Q: What does r²SCAN+D3(BJ) give for TiS2I2 (C2/m)?
A: The unit-cell parameter a is 7.104 Å, the cell parameter along the b axis is 11.81 Å, the unit-cell parameter c is 7.347 Å, the ρ_calc is 4.210 g/cc, the average nearest-neighbor distance ⟨d_NN⟩ is 2.434 Å and the ∠(a, c) of the conventional cell is 110.6 deg.

Q: What does HSE06 hybrid DFT give for the (110) face of Nb₄Ru₅Zn (No. 123) (6.7 Å film)?
A: The vacuum work function is 4.6 eV.

Q: What does HSE06 hybrid DFT give for the (101̄1) face of PtAg (No. 166) (4.8 Å film)?
A: The computed band gap E_g is 0.0 eV.

Task: estimate the WC result for IrSbP (P21/c) (remark: doubtful).
Answer: electron effective mass m* 0.49 m₀

Q: What does DFT (PBEsol) give for the (112̄0) face of GaBAs₂ (No. 156) (3.7 Å film)?
A: The computed E_g (direct) is 1.289 eV.

Task: estimate the r²SCAN+SOC result for the (100) face of MgLaRhGe₂ (No. 119) (12.5 Å film).
Answer: vacuum work function 3.6 eV

Q: What does DFT (PBEsol) give for neutral F at an interstitial site in Cs₅Br₃I₂ (No. 12) (30-atom cell)?
A: The computed widest gap in the density of states around E_F is 4.055 eV and the computed occupied-unoccupied gap is 0.000 eV.

Q: What does HSE06 hybrid DFT give for the (100) surface of HgZn4S4Se (Imm2) (3.9 Å film)?
A: The electron affinity χ is 3.3 eV.

Q: What does HSE06 hybrid DFT give for the (110) face of Ti₄Ru₅Sn (No. 123) (6.5 Å film) (remark: doubtful: it includes the strain energy of another functional's geometry)?
A: The surface energy γ is 2.6 J/m2.

Task: estimate the mBEEF result for MgIn2Ga9 (P4/mmm).
Answer: density of states within about 0.4 eV of the Fermi energy 0.357 states/eV per atom

Task: estimate the DFT (PBEsol) result for Cr₂NiB₂ (No. 71).
Answer: formation energy per atom -0.4 eV per atom

Q: What does r²SCAN+rVV10 give for substitutional Zn on the Cu site (next to 6 Cu and 6 Ni) in CoNiCu₂ (No. 187) (6.25% Zn)?
A: The density of states within about 0.4 eV of the Fermi energy is 0.692 states/eV per atom, the spin polarization around the Fermi energy is -48.41 %, the total magnetization of the cell is 17.42 Bohr magnetons and the largest on-site spin moment is 1.915 Bohr magnetons.

Q: What does HSE12s give for the (010) surface of Ca2PtAu (Amm2) (7.8 Å film)?
A: The density of states within about 0.2 eV of the Fermi energy is 0.368 states/eV per atom.

Q: What does PBEsol+DMFT give for pseudobrookite-type aluminum titanate?
A: The largest paramagnetic-state d-shell local moment at long times is 0.020 Bohr magnetons and the max. instantaneous d moment is 1.173 Bohr magnetons.

Q: What does r²SCAN+rVV10+SOC give for a neutral Ge antisite on the In site (site 2 of 2) in In₂SnGeTe₄ (No. 10) (32-atom cell)?
A: The density of states within about 0.4 eV of the Fermi energy is 0.352 states/eV per atom.

Q: What does HSE03 give for substitutional Al on the B site in a sheet of boron monoselenide (1 in 32)?
A: The electron affinity χ is 2.8 eV.

Q: What does rSCAN give for a neutral Ti antisite on the La site in sodium lanthanum titanate (No. 146) (40-atom cell, from the pure elements) (remark: doubtful: it includes the strain energy of another functional's geometry)?
A: The ΔE_f is 3.4 eV.

Task: estimate the HSE06 hybrid DFT result for a neutral Sb monovacancy (5-fold site) in LaIrRhSb₂ (No. 129) (30-atom cell).
Answer: density of states within about 0.4 eV of the Fermi energy 0.504 states/eV per atom

Task: estimate the DFT-LDA result for the (11-20) surface of CuZnOS (P3m1) (8.3 Å film).
Answer: vacuum work function 6.0 eV

Q: What does HSE06 hybrid DFT give for Ti₄AuZnC₂ (No. 187) (remark: doubtful: it includes the strain energy of another functional's geometry)?
A: The formation energy per atom is -0.7 eV per atom.

Task: estimate the r2SCAN meta-GGA result for the (11-20) surface of NaBeP (P-6m2) (9.1 Å film).
Answer: ionisation energy 4.1 eV

Q: What does DFT (PBEsol) give for substitutional Sr on the K site in RbKHgTe (No. 216) (1 in 8) (remark: doubtful)?
A: The substitutional energy is -0.1 eV.

Task: estimate the TM result for a slab model of the (010) surface of KLi₂Sb (about 14 Å thick (on the ordered crystal's own axes), with In for the outermost Li).
Answer: computed band gap E_g 0.6 eV

Q: What does GAM give for neutral interstitial Te in Ni₆AlTe₂ (No. 8) (36-atom cell)?
A: The density of states within about 0.4 eV of the Fermi energy is 0.680 states/eV per atom.

Q: What does DFT (PBEsol) give for the (111) face of Mg₃Ga (No. 221) (7.5 Å film)?
A: The surface energy γ is 0.7 J/m2.

Q: What does DFT (PBEsol) give for the (100) face of WRhPt (No. 107) (6.9 Å film)?
A: The density of states within about 0.2 eV of the Fermi energy is 1.045 states/eV per atom.

Task: estimate the DFT (PBEsol) result for neutral C at an interstitial site in PdPtSn (No. 157) (27-atom cell, from the pure elements).
Answer: ΔE_f 3.2 eV

Q: What does DFT (PBEsol) give for the (100) surface of TiGeO4 (I-4m2) (3.7 Å film)?
A: The ionisation energy is 8.2 eV.

Q: What does PET-OMat-S (machine-learned potential) give for Ta₄TiRu₇ (No. 156)?
A: The VRH shear modulus G is 50.12 GPa, the modulus of elasticity (Hill average) is 140.5 GPa, the largest normal-mode wavenumber at the simulation cell's Brillouin-zone center is 314.4 1/cm, the Poisson's ratio from the Hill-averaged bulk and shear moduli is 0.402, the polycrystalline longitudinal sound velocity is 4.867 km/s and the transverse wave speed c_T in a polycrystalline solid is 1.974 km/s.

Task: estimate the HSE06 hybrid DFT result for chalcopyrite zinc tin nitride.
Answer: computed band gap E_g 1.2 eV

Q: What does SevenNet-0 (machine-learned potential) give for the (112̄0) face of Hf₂AlN (No. 166) (9.5 Å film)?
A: The surface energy γ is 1.7 J/m2.

Q: What does r²SCAN+SOC give for the (101̄0) face of Ba₂MgF₆ (No. 164) (19.9 Å film)?
A: The ionisation energy is 6.2 eV.